Q: What does r²SCAN give for Fe14CoGa [Cmmm]?
A: The magnetization M is 2.40 μB per atom.

Task: estimate the r²SCAN result for VWIn [P4/nmm].
Answer: magnetization M 0.00 μB per atom

Q: What does r²SCAN give for Ti2S3 [P6_3/mmc] (remark: the magnetic order is undecided)?
A: The magnetization M is 0.00 μB per atom.

Task: estimate the r²SCAN+rVV10 result for TcZn3In8Sn4Sb16 [P-4m2].
Answer: magnetization M 0.03 μB per atom